With r²SCAN+rVV10, we obtain for a Pca2_1 Hf$_{0.5}$Zr$_{0.5}$O$_2$ (111) slab in vacuum (5 cation layers) (polar axis along c, alternating Hf/Zr layers, 4 extra O per 45 Å² on each face, bound as peroxide) (remark: not checked against measurements) a CN_eff (cation layer 1 from the polarization's positive face) of 7.3, a CN_eff (cation layer 2 from the polarization's positive face) of 6.4, a CN_eff (cation layer 3 from the polarization's positive face) of 6.6, a CN_eff (cation layer 4 from the polarization's positive face) of 6.4 and a CN_eff (cation layer 5 from the polarization's positive face) of 7.3.
With r²SCAN+rVV10, we obtain for a free-standing (-111) film of 5 cation layers cut from monoclinic (P21/c) ZrO2 (with 1 × (O replaced by 2 Cl) on each face per 44 Å² cell) (remark: not checked against measurements) an ECoN in cation layer 1 from the surface (mean of both sides) of 6.4, an ECoN in cation layer 2 from the surface (mean of both sides) of 6.8 and an ECoN in cation layer 3 from the surface (mean of both sides) of 6.7.
Calculations on a freestanding HfO$_2$ membrane with (110) faces and 8 cation layers, derived from the tetragonal P42/nmc polymorph (Miller indices referred to a 3.6 × 3.6 × 5.2 Å cell, 2 H$_2$O adsorbed per 26 Å² surface cell on each side) with r²SCAN+rVV10 (remark: not checked against measurements; it may have no barrier to the lower form; only metastable) yield an ECoN in cation layer 1 from the surface (mean of both sides) of 7.7, an ECoN in cation layer 2 from the surface (mean of both sides) of 6.3, an ECoN in cation layer 3 from the surface (mean of both sides) of 6.9 and an ECoN in cation layer 4 from the surface (mean of both sides) of 6.75.